Simulation summary

Calculations on the Va_V^{0} defect in rhombohedral Na3O3SV [R3c, No. 161] (μ_V at the V-rich limit) with r2SCAN yield an unrelaxed formation energy E_f of 15.47 eV.